| Crystal | Symmetry | Case | Functional | Remark | Result |
|---|---|---|---|---|---|
| bare monoclinic ZrO2(-111) | - | ordered monolayer of the amine C12H27N (R-NH2 → RNH2*, R = dodecyl), 2.25 molecules per nm², 1 per cell | rev-vdW-DF2 | this kind of calculation missed its lab check; such tilts were far too large | angle between the chain axis and the surface normal 67 degrees |
| ZnO (hexagonal, P63mc) with 2.78% Ge occupancy on the Zn site (1.2×10²¹ cm⁻³) | - | periodic array of neutral dopants, at the undoped r2SCAN lattice, no spin-orbit coupling | TASK on r2SCAN geometries | the same calculation in HSE06 missed its lab check | theoretical bandgap shift upon doping, measured between the host-like band edges -0.266 eV |
| (101) surface of α-cristobalite SiO₂ with a single-silanol density of 4.9 nm⁻² | - | O atom (in C2H6AlO3; bonded to 2 O) of the adsorbed product of the step O-AlMe2* + O3 → O-AlMe(CH2-OOOH)* (earlier: AlMe3 monomer binds at O-H and loses Me as CH4), coverage 0.61 per nm² | r2SCAN on r2SCAN+rVV10 geometries | the product may have lower forms; less sure, as electrons probably drifted into a level that the hole pulls down | net Bader charge of the core-ionized oxygen atom, core-hole charge included 0.05 e; change in adsorbate Bader electron population from the ground state to the core-hole state (overestimates electron transfer) 0.12 |
| Ga dangling bond back-bonded to three N atoms near the interface of Si₃N₄ on the polar faces of Al₀.₂₅Ga₀.₇₅N | - | 0.6 Å into the Al0.25Ga0.75N from interface 1, the metal face, (0001), of Al0.25Ga0.75N against Si3N4, total charge 0, reaction: Ga-H + H′2 → Ga-H′ + HH′ | r2SCAN+rVV10 | one path at one site in one model; the bonds that change differ from those named; not checked against measurements | E_rel of the initial state (ref. charge-neutral passivated site alone and free H₂) 0.67 eV; E(TS) w.r.t. isolated passivated site (q = 0) + gas-phase H₂ 1.64 eV; energy of the reaction end point, taking the isolated charge-neutral passivated site plus H₂(g) as zero 0.67 eV |
| Ir(111) (clean surface) | - | surface Ir atom (bonded to 9 Ir, and to Si of the adsorbate; 0.1 Å above the adsorbate-free surface's top heavy atom; one of 3 alike) beside reacted Si2Cl6 (split into Cl2Si (on Ir), Cl3Si (on Ir) and Cl (on Ir)), coverage 0.98 per nm² | r2SCAN on r2SCAN+rVV10 geometries | other products may be lower | ground-state Bader charge of Ir -0.51 e; net Bader charge of the core-ionized iridium atom, core-hole charge included -0.61 e; max–min spread in initial-state Ir 4f7/2 chemical shifts among like atoms 0.10 eV |
| amorphous SiCN:H dielectric whose H atomic fraction is 39% (represented by Si₃₆N₂₂C₂₈H₅₄) | - | reaction Si-C + H2O → Si-OH + H-C of one molecule with one Si-C bond, at one 1.9 Å bond picked as typical, with the attacked Si bonded to 1 N and 3 C, and the leaving C to 1 H and 3 Si at angles of 104°, 110° and 121° to the bond | r2SCAN on r2SCAN+rVV10 geometries | the same calculation in r2SCAN+rVV10 missed its lab check on reaction energies; the glass is a bond-switching model | reaction energy relative to the gas-phase molecule and the pristine glass (negative = exothermic) 1.25 eV |
| reaction Ru(acac)(CO)* → Ru(acac)* + CO* on Ru(10-11) | - | acac: acetylacetonate | r2SCAN+rVV10//rev-vdW-DF2 | this method puts whole depositions too far uphill; close to its periodic image, so may depend on the cell's size | reaction energy relative to isolated adsorbed species, without coadsorbate interactions 0.18 eV |
| aqueous [Ru(C6H12NO4)(H2O)2]²⁺ | - | octahedral, doublet, ligand bound by 2 alcohol OH, 1 amine N and 1 carboxyl O, protonated at coordinated alcohol O ×2; ligand, in any protonation state: bicinate | ωB97M-V/SMD//B3LYP-D4 with no outer waters | - | E(HOMO) -10.108 eV; E_LUMO (possibly a diffuse state) -1.304 eV; continuum solvation energy -965.5 kJ mol⁻¹; total dipole moment (COM origin) 20.53 D |
| an isolated pair of neutral Fe atoms | - | lowest electronic state found | scalar-relativistic r2SCAN | - | relative energy E_rel of the second-lowest vs. the lowest electronic configuration found at 1.4 Å 0.34 eV; relative energy E_rel of the second-lowest vs. the lowest electronic configuration found at 1.5 Å 0.54 eV; relative energy E_rel of the second-lowest vs. the lowest electronic configuration found at 1.6 Å 0.26 eV; relative energy E_rel of the second-lowest vs. the lowest electronic configuration found at 1.8 Å 0.33 eV; relative energy E_rel of the second-lowest vs. the lowest electronic configuration found at 2 Å 0.28 eV |
| the reaction N2H4* → NH2NH* + H* on W(110) | - | - | r2SCAN+rVV10//rev-vdW-DF2 | the same calculation in rev-vdW-DF2 missed its lab check | intrinsic activation energy of the surface step, from the adsorbed reactant 0.61 eV; energy of the activated complex relative to the reactant in the gas phase -1.43 eV |
| pair of neutral O and Ge atoms in vacuum | - | lowest electronic state found | scalar-relativistic r2SCAN | - | HOMO eigenvalue at an interatomic distance of 0.15 Å -2.00 eV; HOMO eigenvalue at an interatomic distance of 0.2 Å -2.45 eV; HOMO eigenvalue at an interatomic distance of 0.25 Å -2.74 eV; HOMO eigenvalue at an interatomic distance of 0.3 Å -1.96 eV; HOMO eigenvalue at an interatomic distance of 0.35 Å -3.48 eV; HOMO eigenvalue at an interatomic distance of 0.4 Å -3.29 eV |
| copper (Cu) | Fm3̄m | point defect Hf_Cu | RPBE on r2SCAN geometries | not checked against measurements | E_sol(Hf) vs. bulk Hf 0.27 eV |